At the scalar-relativistic r2SCAN level, the isolated neutral Fe–Br diatomic system (lowest electronic state found, the interaction energy over the bare nuclei's repulsion) (remark: not checked against measurements) shows a screening function at an interatomic distance of 1.2 Å of 0.00374, a screening function at an interatomic distance of 1.3 Å of 0.00246, a screening function at an interatomic distance of 1.4 Å of 0.00155, a screening function at an interatomic distance of 1.5 Å of 0.000889, a screening function at an interatomic distance of 1.6 Å of 0.000411 and a screening function at an interatomic distance of 1.8 Å of -0.000174.
According to scalar-relativistic r2SCAN, the isolated neutral Al–V diatomic system (lowest electronic state found, the interaction energy over the bare nuclei's repulsion) (remark: not checked against measurements) has a screening function at an interatomic distance of 0.45 Å of 0.0918, a screening function at an interatomic distance of 0.5 Å of 0.0752, a screening function at an interatomic distance of 0.6 Å of 0.0531 and a screening function at an interatomic distance of 0.7 Å of 0.0398.
According to scalar-relativistic r2SCAN, an isolated pair of neutral Mo and Sb atoms (lowest electronic state found, the interaction energy over the bare nuclei's repulsion) (remark: not checked against measurements) has a screening function at an interatomic distance of 0.8 Å of 0.0158, a screening function at an interatomic distance of 0.9 Å of 0.0111, a screening function at an interatomic distance of 1 Å of 0.00802, a screening function at an interatomic distance of 1.1 Å of 0.00587, a screening function at an interatomic distance of 1.2 Å of 0.00430 and a screening function at an interatomic distance of 1.3 Å of 0.00314.